## tetragonal Nb2Rh10PSe (P4/mmm, tetragonal), non-spin-polarized
r²SCAN results
volume: 15 Å³/atom

## tetragonal KAgAl3 (I4mm, tetragonal)
r²SCAN results
volume: 22 Å³/atom

## monoclinic RbAgZrTe2S (P2_1/m, monoclinic), elements: metals
r²SCAN results
remark: another defect is cheaper
energy of the cheapest swap of two unlike atoms: 1.77 eV

## AuAl (Pnma), (210) surface
DFT-LDA results
surface energy: 1.3 J/m2

## triclinic La10Mg5Ga2Ge3O29 (P1, triclinic)
r²SCAN+U results
bulk modulus: 154 GPa

## monoclinic BeGe20Si10N40 (Pm, monoclinic), (1 0 -1)-oriented surface
r²SCAN results
remark: may be polar
surface energy: 2.1 J/m2

## tetragonal ordered TiGa0.5Al0.5 (P4/mmm, tetragonal), (2 0 3)-oriented surface
r²SCAN results
surface energy: 1.9 J/m2

## trigonal Zr3Ta6PbSnC7 (P3m1, trigonal)
r²SCAN results
shear modulus: 132 GPa
Young's modulus: 329 GPa

## tetragonal Ce4NiSb4 (I-42m, tetragonal)
r²SCAN results
remark: the magnetic order is undecided
largest atomic moment: 0.97 μB
magnetisation: 0.17 T
size of the spin polarisation at Fermi level: 82 %
lead of parallel spins over the best other order: -1 meV per magnetic atom

## tetragonal La2TeS2 (I-42d, tetragonal)
r²SCAN+rVV10 results
volume: 28 Å³/atom

## rhombohedral NiHfO3 (R3c, rhombohedral)
GGA-PBEsol results
formation energy: -2.3 eV/atom

## MgHf2WC4 (R3m)
r²SCAN results
net magnetic moment: 0.0 μB/atom

## tetragonal Ta4AgSe2 (I4/mmm, tetragonal)
r²SCAN results
calculated band gap: 0.0 eV

## orthorhombic CsLu2CuTeSe3 (Cmcm, orthorhombic), neutral Te vacancy (V_Te)
r²SCAN+rVV10 results
change of the net moment by a vacancy: 0.00 μB

## trigonal NaY2PS2 (P-3m1, trigonal)
r²SCAN results
volume: 23 Å³/atom

## monoclinic RbOs(PO4)2 (C2/m, monoclinic)
HSE results
calculated band gap: 2.5 eV